1. bare TiN(100), surface Ti atom (bonded to 5 N, and to F of the adsorbate; 0.1 Å below the adsorbate-free surface's top heavy atom; one of 2 alike) beside intact adsorbed BF3, coverage 0.86 per nm²: RPBE ΔSCF on r2SCAN+rVV10 geometries (remark: its lab check passed, but had no case like this) Ti 2p3/2 CLS relative to the substrate component 0.11 eV
2. pristine C54 TiSi2(001), surface Ti atom (bonded to 8 Si, and to O of the adsorbate; level with the adsorbate-free surface's top heavy atom) beside intact adsorbed iPrOH, adsorbed at an areal density of 0.64/nm²: r2SCAN ΔSCF on r2SCAN+rVV10 geometries (remark: its lab check passed, but had no case like this; the thin slab distorts; the surface is metastable, as it has a lower form) Ti 2p3/2 CLS relative to the substrate component 0.72 eV, initial-state component of the Ti 2p3/2 binding energy shift with respect to the substrate line 1.07 eV, final-state contribution to the Ti 2p3/2 core-level shift relative to the substrate peak -0.35 eV